compound	symmetry	system	method	remark	result
bilayer of a-Al2O3 on top of a-InGaZn4O7	-	Al atom (bonded to 4 O at 1.82 to 2.09 Å and 1 Zn at 2.77 Å; 1.9 Å from the defect's centre; 0.1 Å into the amorphous InGaZn4O7 from the interface) at an O vacancy (charge 0; 0.1 Å into the amorphous Al2O3 from the interface) in a stack	r²SCAN ΔSCF on HSE06 geometries	atoms' shifts narrowly missed their lab check; one small model of the interface; includes a wider rearrangement of the stack; the frozen core made Al's shifts 12% off in test molecules; includes this model's interface dipole	core-level Al 2p binding-energy shift (relative to the mean line inside the amorphous Al2O3 without the defect) -0.35 eV
amorphous Al2O3 sandwiched between TaN(001) electrodes	-	Al atom (bonded to 4 O at 1.73 to 1.81 Å; 3.4 Å into the amorphous Al2O3 from the electrode's outer plane) in a stack	LAK ΔSCF on r²SCAN geometries	atoms' shifts narrowly missed their lab check; one small model of the interface; the stack has a lower, rebuilt form; the shift's zero is unsure by a few tenths of an eV; the frozen core made Al's shifts 12% off in test molecules	core-level Al 2p binding-energy shift (relative to the mean line 3 to 5.5 Å from the metal in the amorphous Al2O3) -0.07 eV
α-Al2O3	R-3c	N on O's site next to Zr on Al's site, charge 0, atom: Al with 1 N at 1.84 Å and 5 O at 1.86 to 2.01 Å, 1.8 Å from the defect	PBEsol ΔSCF on r²SCAN geometries	such values missed their lab check, which had only other elements	core-level Al 2p binding-energy shift (relative to the perfect crystal) -0.53 eV
Si(001)–Al2O3 interface	-	Al atom (bonded to 3 O at 1.81 to 1.96 Å and 1 Al at 2.66 Å; 1.3 Å from the defect's centre; 4.6 Å into the amorphous Al2O3 from the interface) at an O vacancy (charge 0; 3.8 Å into the amorphous Al2O3 from the interface) in a stack	HSE06 ΔSCF	atoms' shifts narrowly missed their lab check; one small model of the interface; includes a wider rearrangement of the stack; the frozen core made Al's shifts 12% off in test molecules	core-level Al 2p binding-energy shift (relative to the same atom without the defect) -0.62 eV
hexagonal germanium(IV) oxide	-	Al–vacancy defect pair (Al_Ge–V_O), charge +1, atom: Al with 4 O at 1.70 to 1.97 Å, part of the defect	r²SCAN ΔSCF	such values missed their lab check, which had only other elements	core-level Al 2p binding-energy shift (relative to Al on Ge's site at charge -1) 1.81 eV; initial-state part of the Al 2p shift (relative to Al on Ge's site at charge -1) 1.79 eV; final-state (screening) part of the Al 2p shift (relative to Al on Ge's site at charge -1) 0.02 eV
bilayer of a-HfO2 on top of a-Al2O3	-	Al atom (bonded to 3 O at 1.84 to 1.85 Å; 1.8 Å from the defect's centre; at the interface) at an O vacancy (charge 0; 0.5 Å into the amorphous HfO2 from the interface) in a stack	r²SCAN ΔSCF on HSE06 geometries	atoms' shifts narrowly missed their lab check; one small model of the interface; the frozen core made Al's shifts 12% off in test molecules	core-level Al 2p binding-energy shift (relative to the mean line inside the amorphous Al2O3 without the defect) -0.80 eV
4H-carborundum	-	Al–P defect pair (Al_Si–P_Si), 4H polytype, charge 0, on the Si site with 4 C at 1.88 to 1.89 Å, atom: Al with 4 C at 1.96 to 2.01 Å, part of the defect	HSE06 ΔSCF on r²SCAN geometries	such values missed their lab check, which had only other elements	core-level Al 2p binding-energy shift (relative to Al on Si's site at charge -1) 0.51 eV
bilayer of a-Al2O3 on top of a-InGaZnO4	-	Al atom (bonded to 4 O at 1.69 to 1.82 Å; 2.8 Å from the defect's centre; 4.0 Å into the amorphous Al2O3 from the interface) at an O vacancy with added N (charge +4; spin moment 1 μB; 1.5 Å into the amorphous Al2O3 from the interface) in a stack	PBEsol ΔSCF on HSE06 geometries	atoms' shifts narrowly missed their lab check; one small model of the interface; the mean of any spin-split line; includes a wider rearrangement of the stack; an unsure alignment; atoms move off their sites; the frozen core made Al's shifts 12% off in test molecules	core-level Al 2p binding-energy shift (relative to the mean line inside the amorphous Al2O3 without the defect) 0.56 eV
Al2O3 on (0001) Al0.25Ga0.75N	-	Al atom (bonded to 4 O at 1.75 to 1.78 Å; 2.2 Å from the defect's centre; 4.4 Å into the amorphous Al2O3 from the interface at the Ga face (0001) of Al0.25Ga0.75N) at interstitial H (charge +1; 4.9 Å into the amorphous Al2O3 from the interface at the N face (000-1) of Al0.25Ga0.75N) in a stack	PBEsol ΔSCF on HSE06 geometries	atoms' shifts narrowly missed their lab check; one small model of the interface; the glass has partly ordered; the frozen core made Al's shifts 12% off in test molecules	core-level Al 2p binding-energy shift (relative to the same atom without the defect) 1.12 eV; initial-state part of the Al 2p shift (relative to the same atom without the defect) 1.11 eV; final-state (screening) part of the Al 2p shift (relative to the same atom without the defect) 0.01 eV
rhombohedral lanthanum aluminium oxide	R-3c	H–H defect pair (H_i–H_i), charge 0, atom: Al with 6 O at 1.90 to 1.93 Å, 2.4 Å from the defect	r²SCAN ΔSCF	such values missed their lab check, which had only other elements	core-level Al 2p binding-energy shift (relative to the perfect crystal) 0.09 eV; initial-state part of the Al 2p shift (relative to the perfect crystal) 0.10 eV; final-state (screening) part of the Al 2p shift (relative to the perfect crystal) -0.01 eV
zinc-blende AlAs	F-43m	Al on As's site, charge +4, atom: Al with 3 As at 2.63 Å and 6 Al at 2.85 to 3.24 Å, part of the defect	HSE06 ΔSCF on r²SCAN geometries	such values missed their lab check, which had only other elements; one k-point can split like atoms by about 0.3 eV	core-level Al 2p binding-energy shift (relative to the perfect crystal) 2.05 eV